Computed values

Task: estimate the MS-B86bl result for monoclinic GaBAl3N5 [Cm] (remark: doubtful: the cell and its end members may not have kept one structure).
Answer: mixing energy relative to Ga2Al3N5 and B2Al3N5 in the Imm2 structure 34.98 meV per atom